DFT results

Ba3Pt in Cmmm; r2SCAN+rVV10; mean Ba Bader volume 51.5 Å3; mean Pt Bader volume 45.7 Å3
PdSb₂S₄ in P2₁/c, monoclinic; r2SCAN+rVV10; mean Pd Bader volume 19.0 Å3; mean Sb Bader volume 23.1 Å3; mean S Bader volume 24.3 Å3